DFT results

With r²SCAN, we obtain for Nb4MoMn5 (space group P4/mmm) a nearest-neighbour bond length d(Mo–Mn) of 2.63 angstrom and a nearest-neighbour bond length d(Nb–Mn) of 2.64 angstrom.
Calculations on GaNaGe (space group P6₃/mmc, hexagonal) with r²SCAN yield a nearest-neighbour bond length d(Ga–Ge) of 2.40 angstrom and a nearest-neighbour bond length d(Na–Ga) of 3.35 angstrom.
Calculations on Mg₂GeSe₄ (space group Pnma, orthorhombic) with r2SCAN shifted to the HSE06 gap yield a calculated absorption onset relative to the band gap of 0.41 eV, a direct absorption onset at α = 10 μm⁻¹ of 3.26 eV, an α at 589 nm (direct transitions only) of 0.00 per μm and a maximum theoretical PV efficiency for a 0.5-micrometer-thick absorber (direct absorption only) of 5.8 %.
With r²SCAN, we obtain for SrGeIrO₆ (space group P3̄1c, trigonal) a mean Ir spin moment together with the spin it induces in its surroundings of 2.79 μ_B.
Calculations on C₁₄H₁₄N₄O₆ (space group P1̄, triclinic) with r2SCAN+rVV10 yield a C 2p orbital occupancy per atom of 2.4, an occupied C 2p band center relative to the valence band maximum of -5.65 eV, a H 1s orbital occupancy per atom of 0.6, an occupied H 1s band center relative to the valence band maximum of -7.03 eV, an O 2p orbital occupancy per atom of 4.7 and an occupied O 2p band center relative to the valence band maximum of -3.02 eV.
With HSE, we obtain for RbLi3S2 (space group C2/m) a calculated direct gap Eg^dir of 4.14 eV and a calculated band gap including spin-orbit coupling of 4.14 eV.
With r²SCAN, we obtain for AuCu₆Ge₂ (space group P6̄2m, hexagonal) a small-sphere absorption in water over the 400–700 nm range of 18 μm²/μm³ and a small-sphere absorption in water over the 700–1350 nm range of 2.9 μm²/μm³.
Calculations on AuPtK₅O₂ (space group P4/mmm, tetragonal) with r2SCAN+rVV10 yield an E_hull of 86 meV atom⁻¹, a crystal binding energy relative to isolated atoms of 3.07 eV per atom, a density of 4.14 g/cc and a formation enthalpy with spin-orbit coupling of -0.796 eV per atom.
With r²SCAN, we obtain for SrAg2GaF8 (space group P2/m) a magnetization of 0.069 T.
Calculations on Cu₂LaSi₂ (space group I4/mmm, tetragonal) with r²SCAN yield an EFG Vzz (La) of 2.59 ×10²¹ V/m², a ηQ(La) of 0.00, a magnitude of CQ(La) of 12.9 MHz, a highest-frequency La NQR line of 2.77 MHz, an EFG Vzz (Cu) of -1.47 ×10²¹ V/m² and a ηQ(Cu) of 0.00.
With r²SCAN, we obtain for Li6AsP (space group P-6m2) an E_f of -0.81 eV per atom.
With r²SCAN, we obtain for Ta₄SiC₂As (space group P6̄m2, hexagonal) an average Bader charge of Ta of 1.55 e, an average Bader charge of Si of -1.01 e, an average Bader charge of C of -1.99 e and an average Bader charge of As of -1.20 e.
With r²SCAN, we obtain for AgScY₂C (space group P4/mmm, tetragonal) a local magnetic moment on Y of 0.04 μ_B, a local magnetic moment on Sc of 0.08 μ_B and a local magnetic moment on Ag of 0.07 μ_B.
Calculations on Rb2KInF6 (space group I4/m) with r²SCAN yield an E_hull of 0.0 meV atom⁻¹, a crystal binding energy relative to isolated atoms of 4.00 eV per atom and a density of 3.90 g/cc.
Calculations on La2AgAl2 (space group C2/m) with r²SCAN yield an elastic constant C46 of 0.8 GPa.
Calculations on N₂H₆AsF₅ (space group Ama2, orthorhombic) with r2SCAN+rVV10 yield a mh* along b of 3.1 mₑ and a hole eff. mass (c direction) of 3.4 mₑ.